Calculated properties

* amorphous In-Zn mixed oxide with a molar In-to-Zn ratio of 1:2, Zn atom (bonded to 4 O; 3.69 Å from the defect) at an O vacancy holding two H (charge +2; as one H on metal and a hydroxyl; the missing O was bonded to 1 In and 3 Zn; nearest metals Zn at 1.9 Å, Zn at 2.0 Å, In at 2.2 Å, Zn at 2.2 Å and Zn at 2.8 Å): DFT-r2SCAN (remark: such values missed their lab check; a learned potential made the glass) C_Q(⁶⁷Zn) 10.2 MHz, quadrupolar asymmetry 0.81
* monoclinic Ga2O3, Ti_Ga–Li_Ga, charge 0, spin 1/2, on the Ga site with 4 O at a mean 1.84 Å and the Ga site with 6 O at a mean 2.00 Å, about C1 symmetry, nucleus: Ga with 4 O at 1.82 to 1.86 Å, 3.3 Å from the atom with the most spin: r2SCAN on HSE06 geometries (remark: the isotropic part lacks core polarization; in a test radical the isotropic part was over 25% off the all-electron value) gallium-69 contact hyperfine constant -22.2 MHz, anisotropic part (A∥ − a_iso)/2 of the ⁶⁹Ga hyperfine interaction 0.61 MHz
* A-La2O3, Ge_La–Ge_La, charge +1, spin 1/2, about C1 symmetry, nucleus: O with 1 Ge at 1.79 Å and 2 La at 2.44 to 2.45 Å, 2.74 Å from the atom with the most spin: r2SCAN on HSE06 geometries (remark: this charge is never the stable one; in a test radical the isotropic part was over 25% off the all-electron value) isotropic ¹⁷O hyperfine constant A_iso -46.0 MHz, uniaxial hyperfine constant b of the oxygen-17 nucleus (A∥ = a + 2b) -7.13 MHz
* Si(100)-2×1 fully covered by F-Si-Si-F dimers, one impact of a neutral 25 eV Ne atom, normal incidence aimed 1.31 Å from one Si and 0.63 Å from another, these lying 2.5 Å and 3.9 Å below the top respectively, slab at 0 K, host's highest atom as depth zero with negative values above it: r2SCAN molecular dynamics (remark: one trajectory, not a mean) distance from the projectile to the nearest atom at 532.7 fs 2.41 angstrom
* monoclinic O2Zr, Ti_Zr–C_O, charge -1, spin 1/2, on the O site with 4 Zr at a mean 2.21 Å, about C1 symmetry, nucleus: C with 1 Ti at 1.99 Å and 3 Zr at 2.26 to 2.35 Å, part of the defect and with the most spin: DD-PBE0 on HSE06 geometries (remark: this charge is never the stable one) ¹³C Fermi contact term a 32.0 MHz, b(¹³C) (where A∥ = a + 2b) 56.4 MHz, spin density integrated over the atom's Voronoi cell 0.699 electrons
* Ir(C2H4)2Cp adsorbed on Ir(211) precovered with 5.5 H per nm², in-plane cell area 1.82 nm²: r2SCAN+rVV10//rev-vdW-DF2 (remark: the same calculation in rev-vdW-DF2 missed its lab check on clean surfaces) formation energy (against Ir(C2H4)2Cp(g)) -3.78 eV, adsorption energy relative to that on the clean surface (positive = destabilized) 1.84 eV
* Ti on Mo's site in free-standing monolayer MoSSe (Janus 2H): rev-vdW-DF2 (remark: such values missed their lab check) (−1/−2) defect level above the top of the valence band 1.56 eV, (−1/−2) defect level below the bottom of the conduction band 0.05 eV, (-1/-2) charge transition level relative to the vacuum level -4.30 eV
* reaction Ru(EtCp)2* → Ru(cyclo[C(CHCH3)CHCHCHCH])(EtCp)* + H* on Al-terminated RuAl(100) precovered with 14.9 Al per nm², in-plane cell area 1.61 nm²: harmonic transition-state theory on r2SCAN+rVV10//rev-vdW-DF2 (remark: the same calculation in rev-vdW-DF2 missed its lab check on clean surfaces' barriers; the barrier may be too high, as the path starts above the reactants' lowest state; the layer is metastable; only an estimate, as no saddle converged; may be too fast, as any rise to the separated fragments isn't counted) log10 of the forward rate coefficient in s⁻¹ at 200 °C -5.3, log10 of the forward rate coefficient in s⁻¹ at 300 °C -2.2, log10 of the forward rate coefficient in s⁻¹ at 400 °C 0.1, log10 of the probability of reaction per surface impingement from the gas at 300 °C -11.6
* monoclinic HfO2, W_Hf–Si_Hf, charge 0, C1 symmetry, local vibrational mode: the highest of 2, mainly a stretch of O-Si: DFT-r2SCAN (remark: its lab check passed, but had no case like this) Δω_harm (²⁸Si→³⁰Si at defect Si) -5.1 cm-1, harmonic isotopic shift on replacing ¹⁶O with ¹⁸O at a site 1.65 Å from the defect's Si -38.6 cm-1
* In-Ga-Zn oxide (amorphous, 2:1:1 metal atomic ratio), Ga atom (bonded to 4 O; 3.84 Å from the defect) at an O vacancy (charge +2; the missing O was bonded to 1 In, 2 Ga and 1 Zn; nearest metals In at 1.9 Å, Ga at 2.2 Å, Zn at 2.2 Å, Ga at 2.3 Å and Zn at 2.9 Å): HSE06 on r2SCAN geometries (remark: such values missed their lab check; a learned potential made the glass) ⁷¹Ga quadrupolar coupling constant C_Q 23.4 MHz
* argutite (GeO2), V_O–Ga_Ge, charge 0, spin 1/2, about Cs symmetry, nucleus: Ge with 6 O at 1.88 to 1.90 Å, 3.41 Å from the atom with the most spin: DFT-HSE06 (remark: this charge is never the stable one) CQ(⁷³Ge) 13.2 MHz, η_EFG 0.10, spin density integrated over the atom's Voronoi cell 0.017 electrons, s contribution to the site's PAW-sphere spin magnetisation 0.011 electrons, p-orbital spin population in the atom's PAW sphere 0.009 electrons, d contribution to the site's PAW-sphere spin magnetisation 0.003 electrons
* In-Ga-Zn oxide (amorphous, 4:2:3 metal atomic ratio), In atom (bonded to 5 O; 3.74 Å from the defect) at an O vacancy (charge 0; the missing O was bonded to 1 In, 1 Ga and 2 Zn; nearest metals Ga at 1.5 Å, Zn at 1.7 Å, Zn at 2.1 Å, In at 2.4 Å and Zn at 3.4 Å): LAK on r2SCAN geometries (remark: such values missed their lab check, which had only other elements; a learned potential made the glass) ¹¹⁵In C_Q 166 MHz
* α-quartz SiO2(0001) with a geminal silanol density of 9.7 nm⁻², band of the torsion of OH bonded to Si (one mode per cell) at the reacting site after the step O-H* + SiMe3(NMe2) → O-SiMe3* + HNMe2, in-plane cell area of 1.4 nm²: r2SCAN+rVV10 (remark: not checked against measurements; the product may have lower forms; less sure, as it couples to atoms that were held) per-cell infrared absorption intensity for light polarized normal to the surface 15 km/mol
* boundary diffusion of Al along the Σ5 (001) TGB in face-centered cubic Cu: DFT-r2SCAN (remark: this method missed its lab check; may depend on the cell's width) relative energy of the Al interstitial or interstitialcy, referenced to the most stable Al state there 0.61 eV
* hexagonal BN, Si_B–Mg_B, at the measured lattice, charge 0, atom: N with 1 B at 1.39 Å, 1 Si at 1.61 Å and 1 Mg at 1.97 Å, 1.6 Å from the defect: PBEsol ΔSCF on r2SCAN geometries (remark: such values missed their lab check) N 1s core-level shift (CLS) referenced to the ideal bulk crystal -1.92 eV
* Co(CO)4* → Co(CO)3* + CO* on CO-precovered (4.4 nm⁻²) Al/Co-terminated CoAl(110), in-plane cell area 0.91 nm²: optB88-vdW//rev-vdW-DF2 (remark: the same calculation in rev-vdW-DF2 missed its lab check on clean surfaces' barriers; no saddle, as the path falls straight to the products) apparent barrier along the proposed path, referenced to the gas-phase reactant -3.33 eV
* clean Ge(100)-p(2×2) with buckled dimers, surface Ge atom (bonded to 3 Ge, and to Al of the adsorbate; 0.2 Å below the adsorbate-free surface's top heavy atom) beside the adsorbed product of the step AlMe2(OiPr) → AlMe(OiPr)* + Me*, surface concentration Γ = 0.78 nm⁻²: PBEsol ΔSCF on r2SCAN+rVV10 geometries (remark: its lab check passed, but had no case like this; a 3p hole stands in for the 3d one; the product may have lower forms) Ge 3d5/2 BE (vs. E_vac of the adsorbate-free surface, one-point calibration to experiment) 33.70 eV, ΔEB(Ge 3d5/2) relative to the substrate line -0.12 eV
* Ni(acac)2 adsorbed on Ni/Si-terminated NiSi(111) precovered with 2.6 H per nm², 1.54 nm² cell, acac: acetylacetonate: r2SCAN+rVV10//rev-vdW-DF2 (remark: the same calculation in rev-vdW-DF2 missed its lab check on clean surfaces; it binds differently on the clean surface) adsorption energy relative to that on the clean surface (positive = destabilized) 0.13 eV
* Al(CH3CH(CH2)CH3)2(dmap) adsorbed on Al/Cu-terminated θ-CuAl2(101), dmap: 1-dimethylamino-2-propoxide: rev-vdW-DF2 max. C-N bond length (adsorbate) 1.49 angstrom
* cubic O3Y2 (space group Ia-3), V_Y–Ge_Y, charge -2, on the Y site with 6 O at 2.28 Å and the Y site with 6 O at 2.25 to 2.33 Å, atom: O with 1 Ge at 1.80 Å and 2 Y at 2.28 to 2.36 Å, 1.8 Å from the defect: DFT-r2SCAN ground-state partial charge on oxygen from Bader analysis -1.35 e, change in O Bader charge relative to the perfect crystal 0.12 e
* isolated In adatom at a close-packed step edge of Mo(110): transition-state theory on r2SCAN+rVV10 (remark: this method missed its lab check on barriers; the slab's magnetism may be an artefact; the prefactor is assumed, and may be tenfold off) exchange rate per path for step descent at 25 °C 4.3e-08 s⁻¹, exchange rate per path for step descent at 100 °C 0.00038 s⁻¹, exchange rate per path for step descent at 250 °C 12 s⁻¹, exchange rate per path for step descent at 400 °C 3700 s⁻¹
* the reaction Rh(CH2CHCHCH2)(Cp)* → Rh(CH2CHCCH2)(Cp)* + H* on Rh(111) precovered with 1.9 (Cp) per nm², 1.57 nm² cell: rev-vdW-DF2 (remark: DFT didn't follow the whole path) C-H bond length in the transition state (breaking bond) 1.53 angstrom, magnitude of the imaginary vibrational wavenumber at the saddle point, slab kept rigid 818 cm-1, net QTAIM charge on the adsorbate in the transition state -0.45 e, ZPVE correction to the forward barrier height -0.18 eV
* pristine (110) facet of GaP, reaction NH3(g) → NH2* + H* (dissociative adsorption; NH2 goes to the Ga atom and H to the P atom) at two bonded surface atoms (bare Ga and bare P), in-plane supercell area of 1.25 nm²: r2SCAN+rVV10 (remark: not checked against measurements) reactant adsorption energy (negative if bound) -1.46 eV, reaction energy ΔEr with respect to the isolated reactants -0.51 eV
* layered hexagonal Zn0.67Mg0.33O with Ga donors on 8.33% of the cation sublattice and compensating metal-site vacancies on 4.17% of it, flat layers imposed, fully relaxed, single Zn26Mg16Ga4O48 SQS: HSE06 on r2SCAN+rVV10 geometries (remark: not checked against measurements) highest occupied level relative to that of the wurtzite phase, aligned at the anions -0.43 eV, ΔCBM vs. wurtzite, anion alignment 0.09 eV
* tetragonal NbP (space group I41md), freestanding 0.66-nm-thick (112)-oriented thin film, [11-1] transport at 300 K, asymmetrically terminated film of 6 atomic planes, Nb-terminated top side decorated with ordered Cl adatoms at an areal density of 3.4 nm⁻²: RPBE on rescaled r2SCAN geometries (remark: not checked against measurements; functionals differ widely on its moments) ballistic conductance per unit width at E − EF = -0.2 eV 1.84 G₀/nm, ballistic conductance per unit width at E − EF = -0.1 eV 1.84 G₀/nm, ballistic conductance per unit width at E − EF = +0.1 eV 2.14 G₀/nm, ballistic conductance per unit width at E − EF = +0.2 eV 1.99 G₀/nm
* oxidative addition of HBr to Ir(acac)(CO)2 to form IrH(acac)Br(CO)2 in the gas phase, acac: acetylacetonate: r2SCAN-D4//ωB97X-D3(BJ) (remark: the same calculation in ωB97M-V missed its lab check on activation energies) activation enthalpy at 298 K relative to the separated reactants on the singlet surface 26.4 kJ/mol
* wurtzite AlN (space group P63mc), Y on Al's site next to a vacancy of N, charge -1, spin 1, about Cs symmetry, nucleus: N with 4 Al at 1.91 to 1.95 Å and 1 Y at 2.89 Å, 2.89 Å from the atom with the most spin: DD-PBE0 on HSE06 geometries (remark: the ground state is unsure) isotropic hyperfine parameter A_iso of ¹⁴N 10.5 MHz, ¹⁴N anisotropic hyperfine constant b (A∥ = a + 2b) 0.91 MHz, ¹⁴N NQCC 0.39 MHz, spin density integrated over the atom's Voronoi cell 0.057 electrons
* unsupported ultrathin film of rutile-phase TiO2 (P42/mnm) consisting of 6 cation planes parallel to (110), 2×1, bare, 2 Lu for Ti and 1 O vacancy per cell (38 Å²), dopants in the cation layer just beneath the outermost one: r2SCAN+rVV10 (remark: not checked against measurements) average bond-vector change from doping in cation layer 1, counting from the doped side 0.22 angstrom, average bond-vector change from doping in cation layer 2, counting from the doped side 1.04 angstrom, average bond-vector change from doping in cation layer 3, counting from the doped side 0.19 angstrom, average bond-vector change from doping in cation layer 4, counting from the doped side 0.05 angstrom, average bond-vector change from doping in cation layer 5, counting from the doped side 0.01 angstrom, average bond-vector change from doping in cation layer 6, counting from the doped side 0.01 angstrom
* In-Ga-Zn oxide (amorphous, 2:1:3 metal atomic ratio), O atom (bonded to 2 In and 1 Ga; 2.82 Å from the defect) at an O vacancy holding two H (charge 0; as two H on metals; the missing O was bonded to 2 In and 2 Zn; nearest metals In at 2.2 Å, In at 2.2 Å, Zn at 2.4 Å, Zn at 3.1 Å and Zn at 3.1 Å): HSE06 on r2SCAN geometries (remark: such values missed their lab check; a learned potential made the glass) ¹⁷O quadrupole coupling C_Q (eQV_zz/h) 3.99 MHz
* HCHO(ads) → HCO(ads) + H(ads) on Ru(0001) at a F precoverage of 11.8 nm⁻², in-plane cell area 1.02 nm²: harmonic transition-state theory on rev-vdW-DF2 (remark: this method missed its lab check on clean surfaces' barriers; the barrier may be far too high, as the path may not begin at the reactant's lowest pose; any barrier to entering the layer is left out) log10 of the probability of reaction per impinging gas molecule at 300 °C, provided the layer does not block it -1.7
* 3.6 O atoms nm⁻² on initially bare CoSi2(111) ending in a Si-Co-Si trilayer, reaction O(g) → O(surface), surface area of 1.10 nm² per cell: rev-vdW-DF2//r2SCAN+rVV10 (remark: not checked against measurements; a rebuilt layer, which a real surface needn't reach) average reaction energy from zero to this coverage -6.57 eV
* aqueous-phase Si–O bond scission by H3PO4 + H3O⁺ in the SiO2 model cluster SiF3-OSiH3, with 3 extra water molecules treated explicitly, 1 mol L⁻¹ preassembled etchant, via an associative pathway: ωB97M-V/SMD//B3LYP-D4 (remark: this method missed its lab check; the change with temperature is unreliable; rough, as its top isn't a saddle) Δ‡G at 80 °C (greatest increase from the reactants or any preceding local minimum) 71.7 kJ/mol, log10 of the per-bond transition state theory rate in s⁻¹ at 80 °C with 1 M preformed etchant complex 2.3, Δ‡G at 160 °C (greatest increase from the reactants or any preceding local minimum) 87.5 kJ/mol, log10 of the per-bond transition state theory rate in s⁻¹ at 160 °C with 1 M preformed etchant complex 2.4